First-principles data

| Crystal | Symmetry | Case | Functional | Remark | Result |
|---|---|---|---|---|---|
| orthorhombic IrCa<sub>2</sub>O<sub>4</sub> | Cmmm | - | r2SCAN | - | lattice constant a 6.764 Å; lattice constant b 9.109 Å; lattice constant c 3.243 Å |
| rhombohedral BiInRbCsI<sub>6</sub> | R3 | - | PBEsol | - | formation energy -1.08 eV per atom |
| Ba3Ag2Sn2 | C2/m | (010) surface, 9.9 Å film | LDA | - | density of states within about 0.2 eV of the Fermi level 0.569 states/eV per atom |
| monoclinic Al<sub>2</sub>CaO<sub>4</sub> | P2<sub>1</sub>/m | H<sub>O</sub> defect (site 3 of 4), x_H = 6.25% | HSE06 | doubtful | calculated gap between filled and empty levels 1.382 eV |